Computed values

[r²SCAN+rVV10] PO(OMe)3 adsorbed on α-cristobalite SiO2(101) with 4.9 single silanols per nm², coverage 0.61 per nm², intact: shortest donor-H-to-acceptor distance in O-H···O hydrogen bonds from the surface = 1.64 Å, maximum adsorption-induced P–O bond length change = 0.021 Å, maximum adsorption-induced C–O bond length change = 0.012 Å